{"compound": "ethylcyclopentadienyl (EtCp) adlayer on Ru(0001)", "system": "1.02 nm² of surface per periodic cell", "method": "RPBE//rev-vdW-DF2", "remark": "not checked against measurements", "average formation energy per adsorbed species at 1.0 per square nanometre, relative to CH4 and H2 in the gas phase [eV]": 7.29, "average formation energy per adsorbed species at 2.0 per square nanometre, relative to CH4 and H2 in the gas phase [eV]": 7.37, "average formation energy per adsorbed species at 2.9 per square nanometre, relative to CH4 and H2 in the gas phase [eV]": 7.84, "average formation energy per adsorbed species at 3.9 per square nanometre, relative to CH4 and H2 in the gas phase [eV]": 8.51}
{"compound": "atomic H adlayer on Si-terminated C49-TiSi2(021) (a < c < b)", "system": "1.36 nm² of surface per periodic cell", "method": "RPBE//rev-vdW-DF2", "remark": "not checked against measurements; the surface itself rearranges", "mean formation energy per adsorbate at 22.1 per nm², against H2(g) [eV]": 0.03, "mean formation energy per adsorbate at 23.6 per nm², against H2(g) [eV]": 0.05}
{"compound": "an adlayer of atomic I on Si-terminated NiSi2(111)", "system": "1.15 nm² cell", "method": "r2SCAN+rVV10//rev-vdW-DF2", "remark": "not checked against measurements", "mean formation energy per adsorbate at 0.9 per nm², against I2(g) [eV]": -1.54, "mean formation energy per adsorbate at 1.7 per nm², against I2(g) [eV]": -1.55, "mean formation energy per adsorbate at 2.6 per nm², against I2(g) [eV]": -1.52, "mean formation energy per adsorbate at 3.5 per nm², against I2(g) [eV]": -1.46, "mean formation energy per adsorbate at 4.3 per nm², against I2(g) [eV]": -1.41, "mean formation energy per adsorbate at 5.2 per nm², against I2(g) [eV]": -1.36}
{"compound": "(100) facet of CoSi, Co/Si-terminated, with adsorbed SiH", "system": "1.17 nm² of surface per periodic cell", "method": "r2SCAN+rVV10//rev-vdW-DF2", "remark": "not checked against measurements; at best metastable in rev-vdW-DF2; the slab's lower magnetic state isn't used", "average formation energy per adsorbed species at 11.1 per square nanometre, relative to SiH4 and H2 in the gas phase [eV]": -0.63}